First-principles data

With DFT-r2SCAN, we obtain for a Zn vacancy near the interface of amorphous Al2O3 on ZnO(11-20) (d$_{int}$ = 2.3 Å (in ZnO, from interface #1)) (remark: one site in one model; a metastable level in HSE06; the same calculation in HSE06 missed its lab check) a transition level above valence band of ZnO (+1/0) of 0.06 eV and a transition level above valence band of ZnO (0/-1) of 0.24 eV.